{"formula": "Sr₂RbNF₂", "sg": "#164", "xc": "DD-RSH-CAM with spin-orbit coupling", "computed DD-RSH-CAM direct–fundamental gap difference Eg,dir − Eg [eV]": 0.13}
{"formula": "Sn₃O₄F₄", "sg": "#13", "xc": "DD-RSH-CAM with spin-orbit coupling", "computed DD-RSH-CAM direct–fundamental gap difference Eg,dir − Eg [eV]": 0.00}
{"formula": "CdBa₂As₂", "sg": "#72", "xc": "DD-RSH-CAM with spin-orbit coupling", "computed DD-RSH-CAM direct–fundamental gap difference Eg,dir − Eg [eV]": 0.17}
{"formula": "Mg₂BaN₂", "sg": "#164", "xc": "DD-RSH-CAM with spin-orbit coupling", "computed DD-RSH-CAM direct–fundamental gap difference Eg,dir − Eg [eV]": 0.35}